When Ba2VO3(PO4) (space group Cm) is calculated with HSE06, the high-frequency dielectric constant is 2.88, the optical index n is 1.70, the birefringence is 0.023, the sub-bandgap reflectance is 0.067 and the clamped-ion polarisability is 17.7 Å³ per formula unit.
When IrYGe$_2$ (space group Immm) is calculated with HSE06 + SOC, the undoped a-axis Seebeck coefficient at 300 K is -1 μV/K, the undoped a-axis Seebeck coefficient at 600 K is -1 μV/K, the undoped a-axis Seebeck coefficient at 900 K is 0 μV/K, the undoped b-axis Seebeck coefficient at 300 K is -15 μV/K, the undoped b-axis Seebeck coefficient at 600 K is -37 μV/K and the undoped b-axis Seebeck coefficient at 900 K is -46 μV/K.
We ran r2SCAN on Tb3Mn3Ga2Si (space group P-62m) and found that its vibrational free energy at 50 K is 26 meV/atom, its vibrational free energy at 100 K is 22 meV/atom, its vibrational free energy at 200 K is 0.0 meV/atom, its vibrational free energy at 298 K is -32 meV/atom, its vibrational free energy at 600 K is -176 meV/atom and its vibrational free energy at 1000 K is -427 meV/atom.
When Zr$_2$HfC$_3$ (space group P$\bar{3}$m1) is calculated with r2SCAN, the average on-site force constant of Hf is 279 N/m, the average on-site force constant of Zr is 280 N/m and the average on-site force constant of C is 210 N/m.
We ran r2SCAN on IrBaO$_4$ (space group P$\bar{1}$) (remark: has imaginary modes) and found that its maximum imaginary frequency in the phonon spectrum (given as negative) is -65 cm⁻¹ and its highest phonon frequency ω$_{max}$ is 802 cm⁻¹.
When VHg$_3$S$_2$F$_6$ (space group C2/m) is calculated with r²SCAN+U+rVV10, the average on-site force constant of Hg is 133 N/m, the average on-site force constant of V is 505 N/m, the average on-site force constant of S is 176 N/m and the average on-site force constant of F is 118 N/m.
We ran r2SCAN on CuMg$_2$Ca$_2$P$_3$ (space group P6$_3$/mmc) (at 600 K) and found that its frequency below which phonons contribute 50% of κ$_L$ in 100 nm grains is 98 cm⁻¹ and its frequency below which phonons contribute 90% of κ$_L$ in 100 nm grains is 210 cm⁻¹.
We ran r²SCAN + SOC on positive charge carriers (holes) in Pt$_2$PdZnO$_6$ (space group Cmmm) (remark: The undoped crystal's own electrons and holes change the coefficient by 10 μV/K or more up to 10¹⁹ per cm³ at 900 K, and the second set's often at heavier doping and lower temperature too. Those values hang on the gap, and on giving electrons and holes the same relaxation time. r2SCAN usually makes a gap too narrow. HSE06 gives these bands a gap of 2.18 eV) and found that its maximum PF/τ at 300 K is 22 ×10¹⁰ W/(m K² s), its maximum PF/τ at 600 K is 37 ×10¹⁰ W/(m K² s) and its maximum PF/τ at 900 K is 46 ×10¹⁰ W/(m K² s).